Computed values

BiSbSeTe₂ (C2/m), 2D form, 2-layer-thick film; PBE+D3(BJ); CBM depth below vacuum: 4.45 eV
TiVC2 (R-3m), neutral V vacancy, 28-atom cell; PBE; average outward displacement of the defect's nearest neighbors: 0.051 angstrom; maximum host-atom displacement: 0.068 angstrom
In₃P₂As (I4̄m2); PBE+D3(BJ) (remark: doubtful: it includes the strain energy of another functional's geometry); formation energy from the elements: -0.17 eV per atom
Si₂GeO₆ (C2); PBEsol; volume: 13.1 Å³/atom
(112̄0)-oriented 2H-NbLiS₂ surface, slab thickness = 8.3 Å; PBEsol; E_surf: 1.74 J m⁻²
rhombohedral bismuth telluride, 2D form, 2-layer-thick film; r²SCAN+D3(BJ); ionisation energy: 5.26 eV [measured: Bi2Te3 (R-3m): ionisation energy 5.3 eV (photoemission threshold)]
Hf₃S₄Se₂ (Cm), 2D form, 2-layer-thick film; PBE+D3(BJ); cleavage energy E_cl: 0.41 J m⁻²
diamond (carbon), (110)-oriented surface, 3.8 Å thick hydrogen-passivated film; HSE06@PBE; ionisation energy: 4.48 eV
HfTiSe2Te2 (Pm), sheet, 1 layer; PET-OMat-S (machine-learned potential) (remark: doubtful: it includes the strain energy of another functional's geometry); formation energy from the elements: -0.99 eV per atom
ordered Cd₀.₅Zn₀.₅O (R3m), Mg_Zn, x_Mg = 14.3%; PBE; calculated HOMO-LUMO energy gap ΔE_HL: 0.112 eV
β-tridymite SiO2 (P63/mmc); PBE; formation energy from the elements: -2.68 eV per atom [measured: SiO2 (phase not stated): formation enthalpy -910.9 kJ/mol (298.15 K, solid)]
(010)-oriented NiPdGe₂ surface (Pmc2₁), slab thickness = 18.0 Å; BLYP; work function Φ: 4.04 eV
ordered In₀.₅Ga₀.₅Se (P3m1), 2D form, 1L nanosheet; LDA (remark: doubtful); CBM depth below vacuum: 4.48 eV
(001)-oriented Pd₄Se surface (P4̄2₁c), slab thickness = 11.3 Å; r²SCAN; work function Φ: 4.71 eV
(100)-oriented Cu₅In₃O₄ surface (P2), slab thickness = 9.0 Å; SevenNet-0 (machine-learned potential); E_surf: 0.31 J m⁻²
titanium, thin (112̄0)-oriented layer, approx. thickness 7 Å, Ni instead of the outermost Ti; optB86b-vdW; density of states N(E) averaged over approximately E_F ± 0.2 eV: 1.009 states/eV per atom
PtSrSb (P6̄m2), neutral Sb_Pt, +0.75% biaxial strain in the (0001) plane of the ordered structure, 24-atom supercell, referenced to the pure elements; PBE (remark: doubtful: it includes the strain energy of another functional's geometry); ΔE_f: 1.60 eV
(010)-oriented chalcostibite-type copper antimony diselenide surface, slab thickness = 4.0 Å; r²SCAN; CBM depth below vacuum: 4.33 eV [measured: CuSbSe2 (Pnma): electron affinity 3.84 eV (hydrazine solution-processed film, from valence band edge plus gap)]
HgMnSSe (P3m1); PBE; magnetization M: 1.25 μB per atom
In₃PAs₂ (P3m1); PBE; unit-cell parameter a: 4.311 angstrom; cell parameter along the c axis: 10.57 angstrom; calculated density: 5.128 g/cc; mean distance to the closest neighbouring atom: 2.623 angstrom; closest atom–atom distance: 2.581 angstrom
MgZn3O4 (Pm-3m); PBE; unit-cell parameter a: 4.310 angstrom
(110)-oriented tetragonal tungsten disilicide surface (I4/mmm), slab thickness = 6.9 Å; PBE; mean distance to the closest neighbouring atom: 2.541 angstrom; slab thickness d between the centres of the outermost atoms: 4.672 angstrom; closest atom–atom distance: 2.515 angstrom
rock-salt indium nitride, Si_N, substitution level 1/16; optB88-vdW (remark: doubtful: the moment doesn't fit the electron count, so bands are partly filled on this k-mesh); calculated HOMO-LUMO energy gap ΔE_HL: 0.000 eV
ZrTiO4 (P21/m), (010) surface, 7.7 Å film; PBEsol; ionisation energy: 7.42 eV
Si₄C₃Ge (Cm), As_C (site 2 of 3), x_As = 16.7%; LAK; density of states N(E) averaged over approximately E_F ± 0.4 eV: 0.094 states/eV per atom
scandium tantalate (Cmc2₁); PBE (remark: doubtful); direction-averaged hole mass m_h (harmonic mean): 1.471 m_e
CdI2-type tin diselenide, 2D form, 5-layer-thick film; HSE06@PBE; calculated energy band gap: 1.10 eV [measured: bulk SnSe2 (CdI2 type (C6), P-3m1): band gap 1.0 eV (indirect)]
BiSb₃Te₆, neutral V_Te (site 6 of 6) in a sheet, 20-atom supercell; PBE+D3; ionisation energy: 4.52 eV
BiSnSbTe₄ (C2/m), neutral V_Bi, 42-atom simulation cell, with respect to the elemental phases; rev-vdW-DF2 (remark: doubtful: it includes the strain energy of another functional's geometry); ΔE_f: 2.19 eV
ordered TiSi₀.₇₅Ge₀.₂₅ (Fmmm); LDA (VWN); density of states N(E) averaged over approximately E_F ± 0.4 eV: 0.645 states/eV per atom
fluorite-type CuAl₂; PBE+D4; calculated energy band gap: 0.00 eV [measured: CuAl2 (CuAl2 type, I4/mcm): band gap 0 eV (a metal, no gap)]
ordered MoS₀.₇₅Te₁.₂₅ (Pm), Br_S (site 1 of 3), substitution level 1/6; rev-vdW-DF2; substitution energy: 1.36 eV